Computed values

According to DFT (r2SCAN), Ta3W in P4/mmm has an average on-site IFC (Ta) of 200 N/m and an average on-site IFC (W) of 200 N/m.
At the r2SCAN+rVV10 level, BiN2F5 in Immm shows an average on-site IFC (Bi) of 630 N/m, an average on-site IFC (N) of 809 N/m and an average on-site IFC (F) of 133 N/m.